Compound, Symmetry, System, Method, Remark, Result
SrMg2AuGa, I4mm, "Zn_{Mg} defect, 1 out of 10", r2SCAN, -, density of states N(E) averaged over approximately E_F ± 0.4 eV 0.537 states/eV per atom
La4Sb3Bi, I4/mmm, -, PBEsol, "doubtful: the average over energy may be far from the value at the Fermi level itself, and can even change the other way", density of states N(E) averaged over approximately E_F ± 0.4 eV 0.211 states/eV per atom
SrPdZnGe2, I-4m2, "Pt_{Pd} defect, 1 out of 5", HISS, -, density of states N(E) averaged over approximately E_F ± 0.4 eV 0.255 states/eV per atom
FeAl5, I4/mcm, "Hg_{Al} defect (2-fold site), 1 out of 40", MVS, -, density of states N(E) averaged over approximately E_F ± 0.4 eV 0.539 states/eV per atom
SrPd2GeP, I4mm, "Pt_{Pd} defect, 1 out of 10", HSE06, -, density of states N(E) averaged over approximately E_F ± 0.4 eV 0.344 states/eV per atom
MgZr6N, P-1, "Ti_{Zr} defect (14-fold site), 1 out of 18", HSE06, -, density of states N(E) averaged over approximately E_F ± 0.4 eV 0.631 states/eV per atom
GaAl2N2P, P3m1, -, r2SCAN, -, density of states N(E) averaged over approximately E_F ± 0.4 eV 0.038 states/eV per atom
Sc4Au3Cu, P4/mmm, -, r2SCAN, -, density of states N(E) averaged over approximately E_F ± 0.4 eV 0.695 states/eV per atom
CsRu2As2, I4/mmm, -, r2SCAN, -, density of states N(E) averaged over approximately E_F ± 0.4 eV 0.712 states/eV per atom
ZrTi2NiSi4, Pm, -, PBEsol, -, density of states N(E) averaged over approximately E_F ± 0.4 eV 0.586 states/eV per atom; VRH shear modulus G 62.34 GPa; E_Hill 164.8 GPa; VRH Poisson's ratio 0.322
ordered Mg2.5Zn0.5Ga2, P4/mmm, "neutral V_{Ga} defect (site 2 of 2), 40-atom simulation cell", r2SCAN, -, density of states N(E) averaged over approximately E_F ± 0.4 eV 0.335 states/eV per atom
Au5Cu4Al, P4/mmm, "Cd_{Au} defect (next to 2 Au and 8 Cu), 1 out of 20", r2SCAN+SOC, -, density of states N(E) averaged over approximately E_F ± 0.4 eV 0.281 states/eV per atom
beta-LiPb, -, "neutral Li_{Pb} defect, 32-atom simulation cell", r2SCAN, -, density of states N(E) averaged over approximately E_F ± 0.4 eV 0.334 states/eV per atom
BaAuGe, P63/mmc, -, HSE06, -, density of states N(E) averaged over approximately E_F ± 0.4 eV 0.635 states/eV per atom
Mn2FeNi, I-4m2, "W_{Mn} defect (site 1 of 2), 1 out of 16", PBEsol, doubtful: it relaxed to a cell whose proportions differ from the given one's by over 8%, density of states N(E) averaged over approximately E_F ± 0.4 eV 1.058 states/eV per atom; degree of spin polarisation around E_F 2.70 %; total magnetization of the cell 13.53 μB; maximum atom-resolved spin moment 2.159 μB
Pd12Au3Bi, P4/mmm, "Li_{Pd} defect (site 3 of 5), 1 out of 24", r2SCAN, -, density of states N(E) averaged over approximately E_F ± 0.4 eV 0.946 states/eV per atom
BaCa2Zn2Ga2, R-3m, -, HSE06, -, density of states N(E) averaged over approximately E_F ± 0.4 eV 0.346 states/eV per atom
ordered TaMoS3.5Te0.5, P3m1, "neutral V_{Mo} defect (site 2 of 2), 36-atom simulation cell", rev-vdW-DF2, -, density of states N(E) averaged over approximately E_F ± 0.4 eV 0.454 states/eV per atom
IrAg2Zn8, Immm, -, MVS, -, density of states N(E) averaged over approximately E_F ± 0.4 eV 0.242 states/eV per atom
Sc3RuPt2, P4/mmm, -, PBEsol, -, density of states N(E) averaged over approximately E_F ± 0.4 eV 0.442 states/eV per atom
YScTe4, C2/c, -, LDA, -, density of states N(E) averaged over approximately E_F ± 0.4 eV 0.349 states/eV per atom
Ba2Sr6Mg, Immm, -, r2SCAN, -, density of states N(E) averaged over approximately E_F ± 0.4 eV 1.194 states/eV per atom; mixing enthalpy with respect to I4/mmm Ba8Mg and I4/mmm Sr8Mg 6.566 meV per atom
CaNi2Ga2, I4/mmm, -, PBEsol, -, density of states N(E) averaged over approximately E_F ± 0.4 eV 0.600 states/eV per atom
Co3PdNi2, P-6m2, -, PBEsol, -, density of states N(E) averaged over approximately E_F ± 0.4 eV 1.121 states/eV per atom; degree of spin polarisation around E_F -68.62 %; maximum atom-resolved spin moment 1.790 μB
Ba2CaCu2ZnO6, P4/mmm, "neutral V_{O} defect (5-fold site), 48-atom simulation cell", vdW-DF2, -, density of states N(E) averaged over approximately E_F ± 0.4 eV 0.133 states/eV per atom
SrPd2Bi2, P-1, -, optB88-vdW, -, density of states N(E) averaged over approximately E_F ± 0.4 eV 0.473 states/eV per atom
Hf2GaN, P63/mmc, "neutral Hf vacancy, 32-atom cell", PBEsol, -, density of states N(E) averaged over approximately E_F ± 0.4 eV 0.307 states/eV per atom
rutile-type ruthenia, -, "Cd_{Ru} defect, dopant: Cd, 25%", r2SCAN, "doubtful: the average over energy may be far from the value at the Fermi level itself, and can even change the other way", density of states N(E) averaged over approximately E_F ± 0.4 eV 0.582 states/eV per atom
Pd12AuSn3, P4/mmm, -, r2SCAN+SOC, -, density of states N(E) averaged over approximately E_F ± 0.4 eV 0.662 states/eV per atom
CaGe2P2, R-3m, -, HSEsol, -, density of states N(E) averaged over approximately E_F ± 0.4 eV 0.081 states/eV per atom
L21 Co2MnGa, -, "Cr_{Mn} defect, 1 out of 8", PBEsol, -, density of states N(E) averaged over approximately E_F ± 0.4 eV 0.748 states/eV per atom; degree of spin polarisation around E_F 62.16 %; total magnetization of the cell 31.5 μB; maximum atom-resolved spin moment 2.608 μB
K3Ta2PbO9, P-3m1, "Y_{K} defect (site 1 of 2), 1 out of 6", vdW-DF-cx, -, density of states N(E) averaged over approximately E_F ± 0.4 eV 0.001 states/eV per atom